Simulation summary

hybrid DFT (HSE06) run on triclinic PbMoO4 (lead molybdate) (P-1, #2) finished: calculated E_g^dir = 2.96 eV
DFT (r2SCAN) run on tetragonal Ir2CoMn (P4/mmm, #123) finished: maximum local moment m_max = 3.42 Bohr magnetons, magnetization = 0.09 T, absolute value of the spin polarization at E_F = 49 %
r2SCAN+rVV10 run on triclinic CrAlGeSe5 (P-1, #2) finished: calculated band gap = 0.9 eV
r2SCAN+rVV10 run on rhombohedral SnCo3Cu2S8 (R-3m, #166) finished: formation energy = -0.5 eV atom⁻¹